Calculated properties

1. indium copper oxide InCu3O2 in R-3m, (0001) slab, 13.0 Å thick: GGA-PBEsol conduction band minimum below the vacuum level 4.04 eV
2. Ge3Si7 in Cm, B-for-Si substitution (BSi) (site 2 of 7), 1-in-21 replacement: DFT-LDA unit-cell parameter a 6.634 Å, length of lattice vector b 3.827 Å, c-axis length 15.81 Å, mean dopant-site bond length (CN = 4) 2.102 Å, relative change in volume per atom -2.814 %